First-principles data

Calculations on Zr2VGa2 in P4/mbm with DFT (r2SCAN) yield a N(EF) of 0.27 per eV per atom.

Calculations on CaMnPdAs2 in I-4m2 with DFT (r2SCAN) yield a N(EF) of 0.45 per eV per atom.

With DFT (r2SCAN), we obtain for rhombohedral CaPt3 in R-3m a N(EF) of 0.52 per eV per atom.

Calculations on orthorhombic Mg4AgGa3 in Pmma with DFT (r2SCAN) yield a N(EF) of 0.29 per eV per atom.

With r²SCAN+rVV10, we obtain for Na2Ag2Br5 in Ima2 a N(EF) of 0.36 per eV per atom.

With DFT (r2SCAN), we obtain for Ni6InSb in Pmm2 a N(EF) of 0.60 per eV per atom.

Calculations on monoclinic La8RuPd2C in P2/m with DFT (r2SCAN) yield a N(EF) of 0.90 per eV per atom.

With DFT (r2SCAN), we obtain for cubic Tm3Ni6Si2 in Im-3m a N(EF) of 0.26 per eV per atom.

With DFT (r2SCAN), we obtain for orthorhombic YIn2 in Imma a N(EF) of 0.58 per eV per atom.

With DFT (r2SCAN), we obtain for VFe3Si2 in P-3m1 a N(EF) of 0.25 per eV per atom.

With DFT (r2SCAN), we obtain for orthorhombic AuSc7S5 in Cmcm a N(EF) of 0.55 per eV per atom.

Calculations on monoclinic La4Si4I3 in C2/m with r²SCAN+rVV10 yield a N(EF) of 0.27 per eV per atom.

Calculations on tetragonal MgZnGa2 in P4/mmm with DFT (r2SCAN) yield a N(EF) of 0.31 per eV per atom.

Calculations on orthorhombic La3CuZn in Cmcm with DFT (r2SCAN) yield a N(EF) of 0.93 per eV per atom.

Calculations on hexagonal Zr3Cu4Si2 in P-62m with DFT (r2SCAN) yield a N(EF) of 0.37 per eV per atom.

Calculations on monoclinic TiW in P21/m with DFT (r2SCAN) yield a N(EF) of 0.95 per eV per atom.